Computed values

When a complex of a Si monovacancy and F on the C site in 4H-SiC in P63mc, No. 186 (4H polytype, charge +1, spin 1, on the hexagonal site of Si and the quasi-cubic site of C, about Cs symmetry, nucleus: C with 4 Si at 1.88 to 1.90 Å, 2.98 Å from the atom with the most spin, mean of 4 alike) is calculated with DD-PBE0 on HSE06 geometries, the isotropic ¹³C hyperfine coupling a is 6.37 MHz, the axial ¹³C hyperfine coupling b (A∥ = a + 2b) is 1.64 MHz and the net spin on the atom (in its Voronoi cell) is 0.030 electrons.